Computed values

interstitial O defect in the near-interface region of an amorphous Al2O3/monolayer MoS2 stack, depth 2.1 Å in a-Al2O3 from interface 1, q = +2: 1 Al and 1 O neighbours, q = -2: 2 Al and 1 H neighbours by HISS (remark: one site in one model; a metastable level in HSE06; the defect moves or rebonds away from this site; the same calculation in HSE06 missed its lab check) → transition level above valence band of monolayer MoS2 (0/-1) 1.95 eV, transition level above valence band of monolayer MoS2 (-1/-2) 0.60 eV
the gas-phase ion-pair formation e⁻ + Cu(hfac)2 → Cu(hfac)⁺ + hfac⁻ + e⁻, hfac: hexafluoroacetylacetonato by ωB97M-V//ωB97X-D3(BJ) (remark: not checked against measurements) → thermochemical threshold energy at 0 K 8.06 eV
wurtzite BeO (space group P63mc), B on Be's site, net spin 1 μB at charge 0 and 0 μB at charge -1 by DD-r2SCAN + one-dimensional multiphonon theory with HSE06 coupling (remark: one charge is never the lowest (negative U); such values missed their lab check badly, and real capture can be far faster) → direct multiphonon capture cross-section at 300 K (electron capture at charge 0) 1.3e-15 cm²
bare GaN(10-10), O atom (in C5HF6O2; bonded to C, and to Ga of the surface; O-C 1.38 Å, O-surface Ga 1.89 Å) of reacted hexafluoroacetylacetone (enol) (split into C5HF6O2 (on Ga and N) and H (on N)), coverage 1.01 per nm² by r2SCAN ΔSCF on r2SCAN+rVV10 geometries (remark: its lab check passed, but had no case like this; other products may be lower) → core-level O 1s binding energy (from the vacuum level of the adsorbate-free surface, calibrated to one measured line) 535.77 eV
4H-SiC (space group P63mc), Sc on Si's site next to Sc on Si's site, on the quasi-cubic site of Si and the quasi-cubic site of Si, net spin 0 μB at charge 0 and 1 μB at charge -1, in a metastable form at charge -1 by HISS (remark: the spin is unsure; may be a broken-symmetry spin state; such values missed their lab check) → emission width at 0 K (electron capture at charge 0) 0.44 eV
pristine Ir(111), intact adsorbed Ti(OMe)4, adsorbed at an areal density of 0.98/nm² by r2SCAN on r2SCAN+rVV10 geometries → work function with the adsorbate 4.20 eV
α-Al2O3 (space group R-3c), C on Al's site next to a vacancy of O, net spin 2 μB at charge -1 and 1 μB at charge -2 by DFT (r2SCAN) (remark: the same atoms are lower as another defect; it has rearranged away from the named sites; this method missed its lab check) → transition level above valence band (-1/-2) 3.85 eV, transition level below conduction band (-1/-2) 3.30 eV
amorphous In-Ga-Zn oxide (In:Ga:Zn = 1:3:6), In atom (bonded to 6 O; 2.80 Å from the defect) at interstitial H (charge +1; as a hydroxyl; nearest metals Zn at 2.4 Å, Zn at 2.4 Å, Zn at 2.5 Å, In at 2.8 Å and Ga at 2.8 Å) by DFT (r2SCAN) (remark: not checked against measurements; a learned potential made the glass; includes a lasting rearrangement of the glass; without the cell's charged background, about 0.2 eV higher per unit of positive charge; with the core hole its sign may differ) → initial-state In 1s binding-energy shift (relative to its element's mean in the defect-free film) 0.18 eV, initial-state In 1s binding-energy shift (relative to the same atom without the defect) 0.26 eV
amorphous In-Ga-Zn-O (In:Ga:Zn = 2:3:1), O atom (bonded to 2 In and 1 Ga; 2.71 Å from the defect) at an O vacancy holding two H (charge 0; as two H on metals; the missing O was bonded to 1 In and 2 Ga; nearest metals In at 1.9 Å, Ga at 2.0 Å, Ga at 2.5 Å, Ga at 3.2 Å and Ga at 3.6 Å) by LAK on r2SCAN geometries (remark: such values missed their lab check; a learned potential made the glass; includes a lasting rearrangement of the glass) → quadrupole coupling C_Q of ¹⁷O 4.00 MHz
intermediate of the gas-phase ligand exchange PtH(CH3)(cod) + AlH3 → PtH2(cod) + AlH2(CH3), singlet, with both the old and the new bonds; cod: 1,5-cyclooctadiene by PBE0-D3(BJ)//ωB97X-D3(BJ) (remark: not checked against measurements) → enthalpy at 298 K relative to the separated reactants -106.8 kJ/mol
reaction Ru(CH2CHCHCH2)(PhEt)* + O* → Ru(CH2CHCHCH2)* + cyclo[C(CH2CH3)(O)CHCHCHCHCH]* on Ru(0001), PhEt: ethylbenzene by harmonic transition-state theory on RPBE//rev-vdW-DF2 (remark: the saddle is only one stage's, and another may be higher; a lower path, on which other bonds change too, may exist; the barrier may be far too high, as the path may not begin at the reactant's lowest pose; the path may not begin at the reactant's pose; DFT didn't follow the whole path) → log10 of the backward rate constant in s⁻¹ (300 °C, per site at unit coverages) -0.1
reaction Mo(CH2CHCH2)Cp(CO)2* + O* → Mo(CH2CHCH)Cp(CO)2* + OH* on Mo(110) precovered with 4.6 O per nm², in-plane cell area 1.75 nm² by harmonic transition-state theory on r2SCAN+rVV10//rev-vdW-DF2 (remark: the same calculation in rev-vdW-DF2 missed its lab check on clean surfaces' barriers; may be too fast, as any rise to the separated fragments isn't counted) → log10 of the forward rate constant in s⁻¹ (200 °C, per site at unit coverages) -3.1, log10 of the forward rate constant in s⁻¹ (300 °C, per site at unit coverages) -0.3, log10 of the forward rate constant in s⁻¹ (400 °C, per site at unit coverages) 1.7
YAG (yttrium aluminum garnet), iron on the yttrium site, Δμ_i = 0 for all elements, relative to the elemental phases by hybrid DFT (HSE06) (remark: a hybrid suits this metal reservoir poorly; not checked against measurements) → formation energy with Fermi level in mid gap 6.52 eV, most stable charge with Fermi level in mid gap -1 e, formation energy with Fermi level at valence band top (charge +2) 5.61 eV, formation energy with Fermi level at valence band top (charge +1) 5.96 eV, formation energy with Fermi level at valence band top (charge 0) 6.57 eV, formation energy with Fermi level at valence band top (charge -1) 9.66 eV
HCl-induced splitting of Ti(OH)2F-OTi(OH)3 (TiO2 model cluster) at its Ti–O bond under aqueous conditions, microsolvated by 3 additional waters, etchant at 1 mol L⁻¹ with its components already associated, alternative to the lowest-energy path found, new group first adds to the metal by ωB97M-V/C-PCM//B3LYP-D4 (remark: this method missed its lab check; the metal has fewer neighbors than in many solids, so may react far more easily than its film; the metal may hold too few waters; ωB97M-V's barriers on metals are below measured ones; forms with a further bridge, which can be much lower, were left out) → Gibbs energy barrier at 25 °C (largest rise from the reactants or any minimum reached first) 50.8 kJ/mol
amorphous In-Ga-Zn-O (In:Ga:Zn = 4:1:1), O atom (bonded to 3 In and 1 Ga; 3.08 Å from the defect) at an O vacancy (charge 0; the missing O was bonded to 3 In; nearest metals In at 1.7 Å, In at 2.1 Å, In at 2.5 Å, In at 3.1 Å and In at 3.1 Å) by HSE06 on r2SCAN geometries (remark: such values missed their lab check; a learned potential made the glass; it may ionize in a larger cell) → quadrupole coupling C_Q of ¹⁷O -2.04 MHz
monoclinic zirconium oxide, nitrogen on the oxygen site, 3-fold Zr-coordinated O site, mean distance 2.09 Å, total magnetic moment 1 μB for q = +2 and 0 μB for q = +1, metastable configuration for q = +1 by DD-r2SCAN (remark: it has rearranged away from the named sites; one charge is never the lowest (negative U); such values missed their lab check) → emission width at 0 K (electron capture at charge +2) 0.45 eV
amorphous In-Ga-Zn-O (In:Ga:Zn = 3:1:2), O atom (bonded to 3 In and 1 Zn; 3.16 Å from the defect) at an O vacancy with one H 3.6 Å away (charge -1; as H on metal; the missing O was bonded to 3 In and 1 Ga; the metals nearest to the vacant site are Zn at 1.5 Å, Ga at 1.6 Å, In at 2.5 Å, Zn at 2.8 Å and Zn at 3.5 Å) by DFT (r2SCAN) (remark: such values missed their lab check; a learned potential made the glass; it may ionize in a larger cell; metals trap two of the electrons, and in HSE06 such forms are almost never as stable as charge +1) → quadrupole coupling C_Q of ¹⁷O -2.05 MHz, field-gradient asymmetry η 0.72
otherwise bare (10-10) surface of β-Si3N4 with 9.1 H adatoms per nm², surface area of 1.32 nm² per cell by rev-vdW-DF2//r2SCAN+rVV10 (remark: a rebuilt layer, which a real surface needn't reach) → shift of the vacuum level from the unmodified surface (against the potential deep in the slab) -1.37 eV
gaseous B(O)H, name: hydridooxoboron by binary-encounter-Bethe (BEB) theory on G0W0 levels//ωB97X-D3(BJ) (remark: not checked against measurements) → electron energy at the peak of the ionization cross section 87 eV
SiO2(101) (α-cristobalite, 4.9 single silanols/nm²), band of the C-C stretch of CH3 bonded to C (mixed with the rock of CH3 bonded to C; the lower in wavenumber of 2 such; 3 modes per cell) at the reacting site after the step O-H* + Hf(OEt)4 → O-Hf(OEt)3* + EtOH, in-plane cell area of 1.6 nm² by rev-vdW-DF2 (remark: not checked against measurements; the product may have lower forms) → infrared intensity (per cell, field normal to the surface) 13 km/mol
tetragonal titania (space group I4_1/amd), (101) cleavage, anatase structure, cleaved between atomic planes 1.18 Å apart, O-terminated on both faces by DFT (r2SCAN) → traction (at a rigid opening of 1.05 Å) 12.5 GPa, traction (at a rigid opening of 1.4 Å) 7.24 GPa, traction (at a rigid opening of 1.9 Å) 3.29 GPa, traction (at a rigid opening of 2.6 Å) 1.13 GPa, traction (at a rigid opening of 3.6 Å) 0.23 GPa
rutile stannic oxide (space group P4_2/mnm), nitrogen on the oxygen site, spin state with total moment 1 μB for defect charge +4 and 2 μB for defect charge +3, metastable form of the defect at charge +3 by DD-r2SCAN (remark: it has rearranged away from the named sites; the same atoms are lower as another defect; one charge is never the lowest (negative U)) → mass-weighted displacement ΔQ between the charge states (+4/+3) 3.23 amu^½ Å, largest displacement of an atom between the charge states (+4/+3) 0.18 Å
transition state of the gas-phase ligand exchange Ru(CH2CHCH2)2(cod) + Si2H6 → RuH(CH2CHCH2)(cod) + CH2CHCH2SiH2SiH3, singlet path; cod: 1,5-cyclooctadiene by ωB97X-D3(BJ) → Si-C distance (forming bond) 2.13 Å, Si-C Mayer bond order (forming bond) 0.62
AlN(0001) with a 3:4 F:top-layer Al ratio, after substitution of 3.0 N nm⁻² by 3 F apiece, reaction N(surface) + 3 HF(g) → 3 F(surface) + NH3(g), surface area of 1.00 nm² per cell by (RPA+rSE)@PBEsol//r2SCAN+rVV10 (remark: not checked against measurements; a rebuilt layer, which a real surface needn't reach; the polar slab has an unscreened field) → mean reaction energy (from zero up to this coverage) -4.65 eV